Computed values

| Formula | Symmetry | Functional | Result |
|---|---|---|---|
| Au4 Ni3 | I4/mmm, #139 | DFT-PBEsol | elastic constant C13 181.3 GPa; elastic constant C33 193.6 GPa; elastic constant C44 72.31 GPa; largest spin moment on one atom 0.476 μB; Poisson's ratio (Hill average) 0.406; longitudinal speed of sound in a polycrystal 3.853 km/s |
| Cd6S5Se | R3m | DFT-PBEsol | elastic constant C13 42.83 GPa; elastic constant C33 93.65 GPa; elastic constant C44 14.65 GPa; Poisson's ratio (Hill average) 0.369; longitudinal speed of sound in a polycrystal 4.055 km/s; transverse speed of sound in a polycrystal 1.850 km/s |
| Mo1 Pd1 Zr2 | P4/mmm, #123 | DFT-PBEsol | elastic constant C13 109.6 GPa; elastic constant C33 234.0 GPa; elastic constant C44 42.70 GPa; Poisson's ratio (Hill average) 0.354; longitudinal speed of sound in a polycrystal 5.049 km/s; transverse speed of sound in a polycrystal 2.398 km/s |
| Cd1 Cs1 Na1 Se2 | I-4m2, #119 | DFT-PBEsol | elastic constant C13 11.84 GPa; elastic constant C33 29.61 GPa; elastic constant C44 8.68 GPa; Poisson's ratio (Hill average) 0.264; longitudinal speed of sound in a polycrystal 2.794 km/s; transverse speed of sound in a polycrystal 1.583 km/s |
| Au1 Mg1 Pd2 | P4/mmm, #123 | hybrid DFT (HSE06) | elastic constant C13 122.5 GPa; elastic constant C33 164.4 GPa; elastic constant C44 79.85 GPa; Poisson's ratio (Hill average) 0.336; longitudinal speed of sound in a polycrystal 4.170 km/s; transverse speed of sound in a polycrystal 2.074 km/s |
| Hg1 Mg3 S4 | P-4m2, #115 | DFT-PBEsol | elastic constant C13 52.25 GPa; elastic constant C33 66.36 GPa; elastic constant C44 26.27 GPa; Poisson's ratio (Hill average) 0.366; longitudinal speed of sound in a polycrystal 4.770 km/s; transverse speed of sound in a polycrystal 2.196 km/s |
| Bi1 In2 Se1 | R-3m, #166 | hybrid DFT (HSE06) | elastic constant C13 44.93 GPa; elastic constant C33 63.50 GPa; elastic constant C44 23.12 GPa; Poisson's ratio (Hill average) 0.374; longitudinal speed of sound in a polycrystal 3.010 km/s; transverse speed of sound in a polycrystal 1.349 km/s |
| In5AlP6 | P3m1 | DFT-PBEsol | elastic constant C13 38.10 GPa; elastic constant C33 138.4 GPa; elastic constant C44 27.56 GPa; Poisson's ratio (Hill average) 0.293; Vickers hardness (empirical estimate) 5.037 GPa; longitudinal speed of sound in a polycrystal 5.065 km/s |